Calculated properties

PET-OMat-S (machine-learned potential) predicts that Sr₂MgAg (P4/mmm) has an elastic modulus C44 of 15.62 GPa, a polycrystalline Poisson's ratio ν (Hill average) of 0.296, a polycrystalline P-wave velocity of 3.172 km/s, a transverse elastic wave velocity in the polycrystal of 1.706 km/s and a Debye temperature ΘD from the average sound velocity of 176.1 K.
PET-OMat-S (machine-learned potential) predicts that SrNiAgGe (P4/nmm) has an elastic modulus C44 of 16.71 GPa, a polycrystalline Poisson's ratio ν (Hill average) of 0.322, a polycrystalline P-wave velocity of 3.429 km/s, a transverse elastic wave velocity in the polycrystal of 1.756 km/s and a Debye temperature ΘD from the average sound velocity of 208.0 K.
PET-MAD-S 1.6 (machine-learned potential) predicts that ZrRh₃Zn₂ (P3̄m1) has an elastic modulus C44 of 65.68 GPa, a polycrystalline Poisson's ratio ν (Hill average) of 0.318, a polycrystalline P-wave velocity of 5.227 km/s, a transverse elastic wave velocity in the polycrystal of 2.700 km/s and a Debye temperature ΘD from the average sound velocity of 367.9 K.
SevenNet-0 (machine-learned potential) predicts that Sr₂Zr₂Sb₂OF₂ (I4/mmm) has an elastic modulus C44 of 28.99 GPa, a polycrystalline Poisson's ratio ν (Hill average) of 0.314, a polycrystalline P-wave velocity of 4.544 km/s, a transverse elastic wave velocity in the polycrystal of 2.367 km/s and a Debye temperature ΘD from the average sound velocity of 284.7 K.
MACE-MPA-0 (machine-learned potential) predicts that NaMg₂AlSe₄ (I4̄2m) has an elastic modulus C44 of 20.78 GPa, a highest zone-center phonon frequency of the computed cell of 330.7 cm^-1, a polycrystalline Poisson's ratio ν (Hill average) of 0.353, a polycrystalline P-wave velocity of 4.179 km/s, a transverse elastic wave velocity in the polycrystal of 1.993 km/s and a Debye temperature ΘD from the average sound velocity of 222.2 K.
PET-MAD-S 1.6 (machine-learned potential) gives Pd₇AlGe₂ (I4/mmm) an elastic modulus C44 of 67.25 GPa, a polycrystalline Poisson's ratio ν (Hill average) of 0.327, a polycrystalline P-wave velocity of 4.860 km/s, a transverse elastic wave velocity in the polycrystal of 2.462 km/s and a Debye temperature ΘD from the average sound velocity of 329.2 K.
PET-MAD-S 1.6 (machine-learned potential) gives W₂Mo₅ (I4/mmm) an elastic modulus C44 of 99.73 GPa, a polycrystalline Poisson's ratio ν (Hill average) of 0.282, a polycrystalline P-wave velocity of 5.130 km/s, a transverse elastic wave velocity in the polycrystal of 2.827 km/s and a Debye temperature ΘD from the average sound velocity of 373.3 K.
PET-MAD-S 1.6 (machine-learned potential) gives VMo₄Ge₃ (I4/mcm) an elastic modulus C44 of 96.54 GPa, a polycrystalline Poisson's ratio ν (Hill average) of 0.259, a polycrystalline P-wave velocity of 6.196 km/s, a transverse elastic wave velocity in the polycrystal of 3.535 km/s and a Debye temperature ΘD from the average sound velocity of 477.5 K.